Computed values

Formula, Symmetry, System, Functional, Remark, CBM effective mass [mₑ], experimental value
Sr4GeBr4, P-43m, -, r2SCAN, -, 0.17, -
BaPbZr2O6, P4/mmm, -, r2SCAN, -, 0.88, -
CuPt-type In0.5Ga0.5P, -, -, PBE+D3(BJ), -, 0.07, "In0.5Ga0.5P (partially ordered, R3m): electron mass 0.08 m_e (film, from linear shift of interface free-electron to acceptor line in GaAs/In0.5Ga0.5P heterostructure, magneto-photoluminescence)"
Li2Nb4O11, C2/m, -, rev-vdW-DF2, doubtful, 1.39, -
Zr3Ge3N8, R3, +2% isotropic strain within the (0001) plane, PBEsol, -, 1.63, -
MgGeO3, C2/c, -, PBE, -, 0.37, -
Hg2ZnTe3, C2, -, LDA, -, 0.22, -
Pb2HfSnO6, Fm-3m, at 4.5 GPa, r2SCAN, -, 0.29, -
double perovskite Sr2ZnTeO6, I4/m, -, PBE+U+D3(BJ), -, 0.35, -
Zn2SnGeO6, R3, -, vdW-DF-cx, -, 0.20, -
LiBF4, Cmcm, -, RPBE, -, 0.73, -
ordered Ge0.5Si0.5O2, C2221, +2% axial strain in the [001] direction, PBEsol, -, 0.53, -
Pb3Hf2S7, I4/mmm, -, r2SCAN, -, 0.29, -
Ge2Si3, R3m, +3% biaxial strain in the (0001) plane, GFN1-xTB (tight binding), doubtful: the gap is so narrow that the bands may be inverted, 0.33, -
In3GaSe4, P3m1, -, r2SCAN+D3(BJ), -, 0.11, -
HfZrSi2O8, Amm2, -, PBE, -, 0.40, -
B2NP, P-6m2, -, LDA, -, 0.27, -
LiLa2FeO6, R-3, -, PBEsol, -, 1.09, -
YSc2In2N5, Imm2, -, r2SCAN+D3(BJ)+SOC, -, 0.33, -
Sc2Sb2S3Te2Se, -, two-dimensional crystal, PBEsol, -, 0.58, -
Be2BiI, P3m1, -, r2SCAN+D3(BJ), doubtful: the gap is so narrow that the bands may be inverted, 0.27, -
H2Sb2ZrO6, P-3m1, -, PBE, -, 0.61, -
HfZr2TiO8, Cmm2, -1.5% biaxial strain in the (001) plane, r2SCAN, doubtful, 1.41, -
MgSiN2, R3m, -, PBE+D3(BJ), -, 0.28, -